DFT results

Crystal & Case & Functional & Remark & Result \\
\hline
an O vacancy near the interface of orthorhombic Hf0.5Zr0.5O2(100) on amorphous Al2O3 & 0.0 Å into the amorphous Al2O3 from interface 1, at a site bonded to 2 Al + 1 Hf + 1 Zr & r²SCAN & one site in one model; a lower electronic state wasn't relaxed; the same calculation in HSE06 missed its lab check & U_eff (q = -1) 0.41 eV \\
bare W(110) & reaction [C2H6N]* + HfCl4 → Cl* + [C2H6N]HfCl3 at a full inhibitor layer of tris(dimethylamino)(methyl)silane (bound by SiMe(NMe2)3 → SiC5H15N2* + C2H6N*; 1.3 per nm²), 1.48 nm² cell, gas at 10 Pa & transition-state theory on rev-vdW-DF2//r2SCAN+rVV10 & not checked against measurements; an unconfirmed saddle; with estimated vibrations & common logarithm of the forward reaction rate coefficient (per second, from the adsorbed state) at 250 °C -4.4 \\